Calculated properties

According to r2SCAN-D4//PBE0-D3(BJ), gaseous TaEt has an energy of the quintet relative to the triplet of 7.3 kJ/mol and a spin-state splitting EBS-singlet − E_triplet of 11.2 kJ mol⁻¹.

According to r2SCAN-D4//PBE0-D3(BJ), gaseous TaCl (remark: spin-orbit coupling is treated only roughly; a ground state's spin is unsure) has an energy of the quintet relative to the triplet of -3.4 kJ/mol and a spin-state splitting EBS-singlet − E_triplet of 18.7 kJ mol⁻¹.

According to ωB97M-V//PBE0-D3(BJ), gaseous TaF (remark: spin-orbit coupling is treated only roughly) has an energy of the quintet relative to the triplet of 60.7 kJ/mol and a spin-state splitting EBS-singlet − E_triplet of 36.0 kJ mol⁻¹.

At the ωB97M-V//PBE0-D3(BJ) level, gaseous CoF (remark: spin-contaminated) shows an energy of the quintet relative to the triplet of 31.1 kJ/mol.